Computed values

Formula  Space group  Method  Theoretical band gap Eg [eV]  experiment
Hg₂SiS₄  I4̄2m  r²SCAN+rVV10  1.6  -
KClO4  Pnma  an optimally tuned hybrid  11.1  band gap = 6.0 eV (approximate value)
Cu₃Ga₃Te₄Se₂  C2  DFT-HSE06  1.3  -
ordered HgTe₀.₂Se₀.₈  I4̄m2  DFT-r2SCAN  0.0  -
AgCu2AsS4  I-42m  DD-r²SCANH with spin-orbit coupling  0.9  -
BaSrLa₄O₈  Pmc2₁  DD-r²SCANH with spin-orbit coupling  5.5  -
Li2MgZnN2  P-4m2  DFT-HSE06  2.8  -
Ca7SnTa12O38  R3  r²SCANh  3.2  -
Ni₂TiO₄  Cmmm  DFT-r2SCAN  2.1  -
chalcopyrite-type ZnSnP₂  -  G0W0 with spin-orbit coupling  1.7  band gap = 1.45 eV (chalcopyrite, 300 K, direct, undoped)
Cu₂InAlSeS₃  P1  DFT-HSE06  1.9  -
PbHf₂₄Ge₇O₆₄  P4̄2m  DFT-HSE06  4.7  -
KBaPO₄  Pnma  DFT-HSE06  7.0  -
MgCdZn₂S₄  I4̄2m  G0W0 with spin-orbit coupling  3.7  -
TlSr₂YCu₂O₇  P4/mmm  DFT-r2SCAN  0.5  -
CdZn2Te3  Imm2  r²SCAN+rVV10  1.5  -